DFT results

HSE06 hybrid DFT gives O-vacancy defect near the interface of an amorphous La2O3 film on amorphous SiO2 (6.0 Å into the amorphous SiO2 from interface 1) (remark: one site in one model; this method missed its lab check) an ε(+2/0) − E_VBM, a-La2O3 of 0.30 eV.
r2SCAN meta-GGA predicts that H_i point defect near the interface of a-La2O3 on a-HfO2 (5.2 Å into the amorphous HfO2 from interface 1, bonded to 1 O at charge +1, bonded to 3 Hf at charge -1) (remark: one site in one model; a metastable level in HSE06; the H stays a proton, with its electrons on the stack's own atoms; the same calculation in HSE06 missed its lab check) has an ε(0/-1) − E_VBM, a-La2O3 of 0.58 eV.